DFT results

r²SCAN predicts that TaCo2B4 (space group Immm) has a volumetric mass density of 9.722 g/cm^3, an avg. NN distance r_NN of 1.929 Å, a lattice parameter a of 3.027 Å, a b lattice parameter of 3.119 Å, a c of 12.37 Å and a mean distance between the tantalum site and the 12 closest atoms of 2.392 Å.
HSE gives V2Nb4C3 (space group P31m, #157) a DOS near E_F (about ±0.2 eV) of 0.263 states/eV per atom, a polycrystalline shear modulus in the Voigt-Reuss-Hill approximation of 95.94 GPa, an E_Hill of 254.6 GPa, a C11 of 435.3 GPa, a C12 of 182.1 GPa and a C13 of 130.1 GPa.
LDA gives CaCuN (space group P42/mmc) a V/N of 14.3 Å^3/atom.
PET-OMat-S (machine-learned potential) predicts that CuBiTiS4 (space group Imma) (remark: without LO-TO splitting) has a highest optical phonon frequency at Γ of 321 1/cm.
GGA-PBEsol gives Zn3Si (space group Pmmm, #47) a frequency of the lowest Γ-point optical mode (negative values denote imaginary frequencies) of 77.10 1/cm.
PET-OMAD-S (machine-learned potential) predicts that HgSnS2 (space group R3m, #160) (remark: without LO-TO splitting) has a highest optical phonon frequency at Γ of 295 1/cm.
rSCAN gives PdSr2Ba2 (space group P4/mmm, #123) a DOS near E_F (about ±0.2 eV) of 0.775 states/eV per atom.
r²SCAN predicts that Ga3Cu2Ca (space group P6/mmm, #191) has a ρ_ph(300 K) in the ab plane of 11.75 uOhm cm, a c-axis electron-phonon resistivity at room temperature of 9.077 uOhm cm, a λ_e-ph of 0.356 and an electronic mean free path at room temperature of 13.08 nm.
r²SCAN predicts that KCsH4N2 (space group Pm, #6) has a frequency of the lowest Γ-point optical mode (negative values denote imaginary frequencies) of -63.12 1/cm, an average high-frequency dielectric constant of 2.610 and an orientationally averaged refractive index in the long-wavelength limit of 1.616.
GGA-PBEsol predicts that LaBa (space group P-6m2, #187) has a C33 of 33.58 GPa, a C44 of 6.79 GPa, a direction-averaged ω_p of 3.584 eV, an in-plane Drude plasma frequency of 3.536 eV, a free-carrier plasma energy in the c direction of 3.679 eV and a ρ_0λ averaged over transport directions of 12.55 10⁻¹⁶ Ω m².
r²SCAN gives CuAu-ordered CuInS2 (space group P-4m2) a C13 of 62.17 GPa, a C33 of 92.92 GPa, a C44 of 37.26 GPa, a Hill-averaged Poisson ratio of 0.336, a polycrystalline longitudinal sound velocity of 4.832 km s⁻¹ and a transverse acoustic velocity v_T in polycrystalline form of 2.403 km s⁻¹.
PET-OMat-S+D3(BJ) (machine-learned potential) predicts that PbHgSe2 (space group Cm, #8) (under 4 GPa) has a V/N of 25.9 Å^3/atom.